Calculated properties

Compound  Space group  System  Method  Remark  Result
(01-12)-oriented Al2InF9 surface  P-3c1  -  r2SCAN  -  E_vac − E_VBM 8.9 eV
VMnO4  Cmcm  temperature: 300  r2SCAN  without scattering by spins  phonon thermal conductivity κ_ph in the direction where it is highest, from the Boltzmann equation with r2SCAN at 300 K 7.30 W/m·K; isotope-pure κ_ph at T = 300 K, averaged over directions (BTE, r2SCAN) 6.69 W/m·K; r2SCAN-BTE κ_l ∥ a at 300 K 7.30 W/m·K; κ_lat,b (300 K, BTE, r2SCAN) 5.52 W/m·K; lattice thermal conductivity along the c axis at 300 K (BTE, r2SCAN) 7.22 W/m·K
Ag2GeTe2S  Cmc21  -  r2SCAN+rVV10  -  V/N 27 Å^3/atom
(100)-oriented CaSrSi surface  Pnma  -  r2SCAN  -  E_vac − E_VBM 2.2 eV
Ga16Co3Y4  P4/mmm  -  r2SCAN, from the optical spectrum  -  Drude plasma frequency 2.72 eV
TiSc2GeN2  P63/mmc  double counting: following, bands: r2scan, kelvin: 600, wavelength: 5000  r2SCAN+DMFT at 600 K with no U on the anions  -  calculated paramagnetic-state gap in the dynamical mean-field theory calculation of optical properties 0.0 eV; DMFT reflectance at 5000 nm 92 %; optical absorption coefficient α at λ = 5000 nm (DMFT) 39.2 per μm; optical spectral weight ratio SW_DMFT/SW_band (0.5 eV cutoff) 100 %; share of incident solar energy absorbed by a flat surface in DMFT 41.5 %; light transmittance τ_v (metal film, thickness 10 nm, DMFT) 31 %
KNa3Hf2O6  P63/mcm  -  r2SCAN  -  theoretical density 5.81 g/cm³; ΔE vs. competing phases 92 meV per atom; crystal binding energy relative to isolated atoms 5.55 eV atom⁻¹
Mg2PtSi  P63/mmc  -  r2SCAN  -  theoretical density 6.70 g/cm³; ΔE vs. competing phases -12 meV per atom; crystal binding energy relative to isolated atoms 4.11 eV atom⁻¹; density of states at the Fermi level 0.20 per eV per atom
CdGeAsP  I212121  -  r2SCAN  -  theoretical density 5.07 g/cm³; ΔE vs. competing phases 6 meV per atom; crystal binding energy relative to isolated atoms 2.96 eV atom⁻¹
AlIn5Mg4  P4/m  -  r2SCAN  -  elastic shear modulus 15 GPa; modulus of elasticity 41 GPa
wurtz-kesterite ZnAg2SiS4  -  -  r2SCAN  -  V/N 21 Å^3/atom
Cu2S3  Fdd2  -  TASK  -  calculated direct–fundamental bandgap difference (TASK) 0.34 eV